First-principles data

vdW-DF run on Ni₂Nb (Fd-3m) (remark: without LO-TO splitting) finished: highest Γ-point phonon frequency = 350 cm⁻¹
r²SCAN run on K2ScSbTe3S (Pm), -1.2% uniaxial strain along [001] (remark: without LO-TO splitting) finished: highest Γ-point phonon frequency = 246 cm⁻¹